W at the Σ7 (321)[-111] symmetric tilt grain boundary in fcc Rh, 1.23 solute atoms per nm²; r²SCAN (remark: this method missed its lab check; the solute's site lies off the boundary plane); minimum segregation energy over all sites, relative to the most stable bulk Rh site (negative if bound) -0.01 eV